Calculated properties

Compound, Symmetry, Functional, Remark, Result
Lu2TiO5, Pnma, r2SCAN, -, shear modulus 75.3 GPa; tensile modulus 195 GPa; Poisson's ratio 0.29; density 7.76 g cm⁻³; bulk modulus B 156 GPa; universal anisotropy index A^U 0.26
KNa2CeI6, R3, r²SCAN+U, -, magnetization M 0.10 μB/atom
La4Pd3Bi8, P-4m2, r²SCAN+rVV10, -, formation energy from the elements -0.82 eV/atom
TaW4Mo5, P4/mmm, r2SCAN, -, imaginary dielectric function ε_2 (interband only) at 3 eV 24; imaginary dielectric function ε_2 (interband only) at 5 eV 23
RbLi6SbO6, R-3m, r2SCAN, -, average Rb Bader charge 0.78 e; average Li Bader charge 0.88 e; average Sb Bader charge 2.98 e; average O Bader charge -1.51 e
Ni13Al4Sb2Si2O28, C2/m, r²SCAN+U, -, m*_DOS (electrons) 1.3 m0; N_C (300 K) 3.7e+19 cm^-3; gap to the next-higher conduction band in the same spin channel 0.08 eV; exchange splitting between the conduction band minima of the two spin channels 0.15 eV; valence-band hole effective mass 10 m0; valence-band density-of-states effective mass 6.1 m0
Nd3IrO7, P21/c, HSE06, 4f levels left out, calculated minimum direct band gap 1.91 eV
Sc3MoO6, R-3, r²SCAN+U, -, Curie–Weiss temperature -4.7 K
Co4Si, I4/m, r2SCAN, -, average spin moment m_s per Co site including the moments it induces 1.59 μ_B
Ca3TeO6, P21/c, r2SCAN, -, non-SOC r2SCAN band gap 4.35 eV
Nb2Rh4Zn3, C2/m, r2SCAN, -, second-order elastic constant C11 307 GPa; second-order elastic constant C12 193 GPa; second-order elastic constant C13 143 GPa; second-order elastic constant C22 252 GPa; second-order elastic constant C23 162 GPa; second-order elastic constant C33 293 GPa
Co2ZnGa, I4/mmm, r²SCAN with spin–orbit coupling, -, anisotropy constant K 2.75 MJ/m³; magnetic anisotropy energy (MAE) 0.40 meV per magnetic atom
CsBa2NpI8, P2/m, r²SCAN+U, -, formation energy from the elements -1.77 eV/atom
LuSeI, Pmmn, r²SCAN+rVV10, -, "pressure derivative of the band gap -153 meV/GPa; calculated V(dE_g/dV) 2.33 eV; calculated direct band gap deformation potential ∂E_g,dir/∂ln V 2.33 eV; bulk modulus B 15.2 GPa"
La2Pt5Ga3, Ibam, r2SCAN, -, unscreened Drude plasma frequency ħω_p 2.76 eV; smallest principal Drude plasma energy ħω_p 2.55 eV; energy of the lowest-lying plasmon 12.98 eV; negative of the ratio of the real to the imaginary part of the permittivity at 633 nm 0.31; fraction of incident sunlight absorbed by an opaque specimen 41 %; daylight transmittance of a 10 nm film 35 %
Ta3NiAl2N, Fd-3m, r2SCAN, -, color coordinate L* 76; a* coordinate in CIELAB color space 1; CIE 1976 b* coordinate 6; metric chroma C*_ab 6